Computed values

formula; theory; nearest-neighbour distance to Cu at the foot of the step [Å]; AIM atomic charge at the step's foot [e]; magnitude of the Hirshfeld spin moment at the step's foot [μB]
lone Sn adatom at a square-microfaceted A step on Cu(111); r2SCAN+rVV10; 2.61; 0.28; 0.00